Computed values

Compound, System, Theory, Atoms-in-molecules (AIM) charge on Ir in the ground state [e], "net Bader charge of the core-ionized iridium atom, core-hole charge included [e]"
0.25 ML O(fcc)/Ir(111)-(2×2), "surface Ir atom (bonded to 9 Ir, and to S of the adsorbate; 1.1 Å below the adsorbate-free surface's top heavy atom) beside intact adsorbed EtSH, coverage 0.98 per nm²", r2SCAN on r2SCAN+rVV10 geometries, 0.00, -0.15